r2SCAN meta-GGA gives the (310) surface of Sr2Cu(PO4)2 (C2/m) (ending in 2 O over O, from the bulk band edges) an IP of 6.97 eV.

HSE06 hybrid DFT gives the (112) surface of MnCrO4 (Cmcm) (ending in O over O, O and CrO, from the bulk band edges) an E_vac − E_CBM of 5.55 eV.

r2SCAN with HSE06 band edges predicts that F(O) in alpha-Bi2Mo3O12 (site 4e at 0.38 0.21 0.43) (remark: further charges may be stable) has an ε(+1/0) − Ev of 2.64 eV and an Ec − ε(+1/0) of 1.05 eV.

r2SCAN+rVV10 with HSE06 band edges gives Se(Si) in monoclinic Se2 Si1 (P21/c) (site 4e at 0.34 0.15 0.72) an ε(+2/+1) − Ev of 0.31 eV, an Ec − ε(+2/+1) of 2.78 eV, an ε(+1/0) − Ev of 0.47 eV, an Ec − ε(+1/0) of 2.62 eV, an ε(0/-1) − Ev of 1.99 eV and an Ec − ε(0/-1) of 1.10 eV.

r2SCAN+rVV10 predicts that the monoclinic Bi1 In3 S6(10-1) surface (P21/m) (S-terminated, with In and S beneath) has a specific surface energy of 0.74 J/m^2.

r2SCAN+rVV10 gives the rhombohedral O8 Pb1 Se2 Tl2(10-11) surface (R-3m) (terminated by a half-occupied layer of Pb, with Tl beneath, from the bulk band edges) an IP of 6.30 eV.

r2SCAN+rVV10 with HSE06 band edges predicts that N(S) in orthorhombic Bi1 P1 S4 (Ibca) (site 16f at 0.07 0.0 0.66) has an ε(+3/-1) − Ev of 0.74 eV and an Ec − ε(+3/-1) of 1.54 eV.

r2SCAN meta-GGA predicts that the (1-10) surface of Na2ZrGe2O7 (P-1) (ending in O over O and Na, from the bulk band edges) has an E_vac − E_CBM of 2.23 eV.